{"formula": "Co3Ge5Sc2", "sg": "Cmc21, orthorhombic", "case": "single nickel impurity atom", "xc": "PBEsol", "enthalpy of solution of Ni substituting for Co [eV]": -1.00, "E_sol(Ni_Co) at the solubility limit [eV]": -0.32, "Ni_Co defect relaxation volume ΔV_rel [Å^3]": 0.4}